Calculated properties

HfZr2Pt4As4 in I-42m
functional: PET-OMAD-S (machine-learned potential)
K$_0$: 112 GPa

ordered Ge$_{0.2}$Si$_{0.8}$ in I4$_1$/amd
functional: GFN1-xTB (tight binding)
K$_0$: 82 GPa

InPd$_2$Ce in Fm-3m
functional: SevenNet-0 (machine-learned potential)
remark: doubtful: the cell is unstable against strain in DFT
K$_0$: 99 GPa

chalcopyrite cadmium germanium diphosphide
functional: r2SCAN
K$_0$: 74 GPa

AlCo$_4$Mn$_2$Ge in P4/mmm
functional: PET-OMat-S (machine-learned potential)
K$_0$: 218 GPa

C$_5$H$_5$F$_3$GaN in P2$_1$/c
functional: PET-MAD-S 1.6+D3(BJ) (machine-learned potential)
K$_0$: 14 GPa

InV$_3$ in Cmcm, on the lattice of V3Al
functional: r2SCAN
K$_0$: 236 GPa

AlBNP in C2/m
functional: r2SCAN+rVV10
K$_0$: 122 GPa

Ga$_3$In$_3$P$_5$As in P3m1
functional: PET-MAD-S 1.6 (machine-learned potential)
K$_0$: 68 GPa

CrNb$_2$TiN$_4$ in R3m
functional: PET-OMat-S (machine-learned potential)
K$_0$: 280 GPa

WMoCo2 in P4/mmm
functional: SevenNet-l3i5 (machine-learned potential)
K$_0$: 286 GPa

C7H5As in Pc
functional: r2SCAN+D3(BJ)
K$_0$: 7 GPa